Ca3Al2Se6 in R3, No. 146
functional: DFT (r2SCAN)
maximum zone-centre phonon frequency ω_max of the modelled cell: 413.7 cm⁻¹

AgScO2 in P63/mmc
functional: DFT (r2SCAN)
maximum zone-centre phonon frequency ω_max of the modelled cell: 672.1 cm⁻¹

Na3H2F in P-3m1, No. 164
functional: DFT (PBEsol)
maximum zone-centre phonon frequency ω_max of the modelled cell: 908.2 cm⁻¹

K4SnGeSe2Te2 in Pm, No. 6
functional: PET-MAD-S 1.6 (machine-learned potential)
maximum zone-centre phonon frequency ω_max of the modelled cell: 245.1 cm⁻¹
formation energy referenced to the P21/m phases of K2SnSeTe and K2GeSeTe: -2.027 meV per atom

In2BrCl in Pm
functional: hybrid DFT (HSE06)
maximum zone-centre phonon frequency ω_max of the modelled cell: 128.9 cm⁻¹
formation energy referenced to the Cmcm phases of InCl and InBr: 5.736 meV per atom

PbTiO3 in Pnma, on the lattice of CaTiO3
functional: hybrid DFT (HSE06)
maximum zone-centre phonon frequency ω_max of the modelled cell: 930.8 cm⁻¹

Cs2K2ZnBiP in R3m
functional: hybrid DFT (HSE06)
maximum zone-centre phonon frequency ω_max of the modelled cell: 382.2 cm⁻¹
formation energy referenced to the R-3m phases of Cs2K2ZnP2 and Cs2K2ZnBi2: 11.82 meV per atom

AlGaTeSe2 in Cm, No. 8
functional: rVV10
maximum zone-centre phonon frequency ω_max of the modelled cell: 312.7 cm⁻¹

InGa3O6 in Cm, No. 8
functional: DFT (PBEsol)
maximum zone-centre phonon frequency ω_max of the modelled cell: 714.6 cm⁻¹

ZnAt2 in P-3m1, No. 164
functional: HSE06+D3
maximum zone-centre phonon frequency ω_max of the modelled cell: 147.5 cm⁻¹

LaYSc2Ge2O10 in C2, No. 5
functional: MACE-MPA-0 (machine-learned potential)
maximum zone-centre phonon frequency ω_max of the modelled cell: 748.2 cm⁻¹

In2GaPAs2 in Cm, No. 8
functional: SevenNet-l3i5+D3(BJ) (machine-learned potential)
maximum zone-centre phonon frequency ω_max of the modelled cell: 340.5 cm⁻¹

Ni4Al3In5 in P-43m, No. 215
functional: hybrid DFT (HSE06)
maximum zone-centre phonon frequency ω_max of the modelled cell: 244.5 cm⁻¹
formation energy referenced to the Fm-3m phases of NiIn2 and NiAl2: 59.39 meV per atom

RbBr2 in C2/m, No. 12
functional: PET-OMat-S+D3(BJ) (machine-learned potential)
maximum zone-centre phonon frequency ω_max of the modelled cell: 213.6 cm⁻¹

cubic perovskite MgTiO3
functional: LDA+U
maximum zone-centre phonon frequency ω_max of the modelled cell: 959.4 cm⁻¹

BSeCl in Amm2, No. 38
functional: HSE06+D3
maximum zone-centre phonon frequency ω_max of the modelled cell: 1045 cm⁻¹